Calculated properties

Al₂La₃Si₂ (Immm, orthorhombic) was studied in r2SCAN, where its formation energy from the elements equals -0.72 eV per atom.

GaYGeO₅ (P2₁, monoclinic) was studied in r2SCAN, where its formation energy from the elements equals -2.61 eV per atom.

Within PBEsol, YLa (R3̄m, rhombohedral) is found to have a formation energy from the elements of 0.02 eV per atom.

Zn₂SrBaO₄ (Amm2, orthorhombic) was studied in r2SCAN, where its formation energy from the elements equals -2.28 eV per atom.

RaNiS2 (Cmcm) was studied in r2SCAN+rVV10, where its formation energy from the elements equals -1.38 eV per atom.

SrPbC₂O₆ (R3m, rhombohedral) was studied in r2SCAN, where its formation energy from the elements equals -1.95 eV per atom.

Within r2SCAN, RbAc2CuTeSe3 (Cmcm) is found to have a formation energy from the elements of -1.74 eV per atom.

PtK₂H₆ (Fm3̄m, cubic) was studied in r2SCAN, where its formation energy from the elements equals -0.48 eV per atom.